Simulation summary

| Compound | Space group | Case | Method | Work function [eV] |
|---|---|---|---|---|
| SmPt2Ge2 | P4/nmm | (100) surface | r2SCAN meta-GGA | 4.28 |
| tetragonal ZrGa3 | I4/mmm | (213)-oriented surface | r2SCAN meta-GGA | 3.97 |
| face-centered cubic Ac | - | (110)-oriented surface | r2SCAN meta-GGA | 2.88 |
| tetragonal PbLa2Sb2Te3 | P4/nmm | (001)-oriented surface | r2SCAN+rVV10 | 4.84 |